First-principles data

* amorphous InGaZnO4 of low density (4.75 g/cm³), O atom (bonded to 1 In, 1 Ga and 1 Zn; 3.49 Å from the defect) at an O vacancy (charge +2; the missing O was bonded to 1 In, 1 Ga and 1 Zn; nearest metals Zn at 1.9 Å, In at 2.2 Å, Ga at 2.5 Å, Ga at 3.2 Å and Ga at 3.3 Å): HSE06 on r2SCAN geometries (remark: such values missed their lab check; a learned potential made the glass) NQCC C_Q for ¹⁷O 4.75 MHz